When SnGeSe4 [P-1] is calculated with PET-OMat-S (machine-learned potential) (remark: doubtful: it includes the strain energy of another functional's geometry), the heat of formation is -0.20 eV atom⁻¹. When monoclinic Lu2GaAlO6 (lutetium gallium aluminum oxide) [C2/m, No. 12] is calculated with PBE+D3(BJ), the heat of formation is -2.94 eV atom⁻¹. We ran MACE-MPA-0 (machine-learned potential) on Ca2TiNbO6 [P4/mmm] and found that its heat of formation is -3.02 eV atom⁻¹. We ran r2SCAN meta-GGA on monoclinic Ta2CrMoP4 (tantalum chromium molybdenum phosphide) [Pm, No. 6] (remark: doubtful: it includes the strain energy of another functional's geometry) and found that its heat of formation is -0.65 eV atom⁻¹. We ran MACE-MPA-0 (machine-learned potential) on Fe3Ir3AsP2 [Pm] and found that its heat of formation is -0.24 eV atom⁻¹. When hexagonal YCo4B (yttrium cobalt boride) [P6/mmm, No. 191] is calculated with LAK (remark: doubtful: it includes the strain energy of another functional's geometry), the heat of formation is -0.08 eV atom⁻¹. When rhombohedral Ba4CrO6 (barium chromium oxide) [R-3c, No. 167] is calculated with PBE+U, the heat of formation is -2.74 eV atom⁻¹. When orthorhombic In4Ga4As7Sb [Amm2, No. 38] is calculated with DFT (PBEsol), the heat of formation is -0.20 eV atom⁻¹. When rhombohedral CGe2Si5 [R3m, No. 160] is calculated with DFT (PBE), the heat of formation is 0.26 eV atom⁻¹. We ran MACE-MPA-0 (machine-learned potential) on monoclinic Sc3Al2N5 (scandium aluminum nitride) [C2/m, No. 12] and found that its heat of formation is -1.59 eV atom⁻¹. When a 2D form of ScInSb2Te6 is calculated with DFT (PBEsol), the heat of formation is -0.37 eV atom⁻¹. We ran vdW-DF-cx on Ba2FeTaO6 [P4/mmm] (remark: not the ground state; doubtful: it includes the strain energy of another functional's geometry) and found that its heat of formation is -2.89 eV atom⁻¹. We ran r²SCAN+rVV10 on monoclinic PtReSe4 (platinum rhenium selenide) [P2/m, No. 10] (remark: doubtful: it includes the strain energy of another functional's geometry) and found that its heat of formation is -0.20 eV atom⁻¹. When Nb2CSb MAX phase is calculated with WC (remark: doubtful: it includes the strain energy of another functional's geometry), the heat of formation is -0.49 eV atom⁻¹. We ran r2SCAN meta-GGA on rhombohedral Ga3ScO6 (gallium scandium oxide) [R3, No. 146] and found that its heat of formation is -2.49 eV atom⁻¹. When CaBeTiPb2 [P4/nmm] is calculated with PET-OMat-S (machine-learned potential), the heat of formation is 0.02 eV atom⁻¹. When HfNb3Al2C2 [P3m1] is calculated with DFT (PBE), the heat of formation is -0.63 eV atom⁻¹. We ran r²SCAN+rVV10 on monoclinic SnMoSe4 (tin molybdenum selenide) [P2/m, No. 10] and found that its heat of formation is -0.38 eV atom⁻¹. When defect chalcopyrite CdIn2Te4 is calculated with DFT (PBEsol), the heat of formation is -0.32 eV atom⁻¹. When trigonal InAlAsBi [P3m1, No. 156] is calculated with SCAN (remark: doubtful: it includes the strain energy of another functional's geometry), the heat of formation is -0.16 eV atom⁻¹. When monoclinic SnTiSe3Te [P2_1/m, No. 11] is calculated with SevenNet-0 (machine-learned potential) (remark: doubtful: it includes the strain energy of another functional's geometry), the heat of formation is -0.66 eV atom⁻¹. When monoclinic Al6N5As [Cm, No. 8] is calculated with LAK (remark: doubtful: it includes the strain energy of another functional's geometry), the heat of formation is -1.14 eV atom⁻¹. We ran r2SCAN meta-GGA on tetragonal HfWO5 (hafnium tungsten oxide) [I4mm, No. 107] (remark: doubtful: it includes the strain energy of another functional's geometry) and found that its heat of formation is -2.79 eV atom⁻¹. We ran r2SCAN meta-GGA on cubic Ba3WO6 (barium tungsten oxide) [Fm-3m, No. 225] and found that its heat of formation is -2.87 eV atom⁻¹.